{"compound": "amorphous InGaZnO4 of low density (5.53 g/cm³)", "system": "O atom (bonded to 1 In, 1 Ga and 2 Zn; 2.72 Å from the defect) at an O vacancy holding two H (charge 0; as two H on metals; the missing O was bonded to 4 In; nearest metals In at 2.1 Å, In at 2.3 Å, In at 2.3 Å, In at 2.5 Å and Zn at 3.5 Å)", "method": "DFT (r2SCAN)", "remark": "not checked against measurements; a learned potential made the glass; the structure isn't a minimum in HSE06; with the core hole its sign may differ", "initial-state O 1s binding-energy shift (relative to its element's mean in the defect-free film) [eV]": 0.02, "initial-state O 1s binding-energy shift (relative to the same atom without the defect) [eV]": -0.08}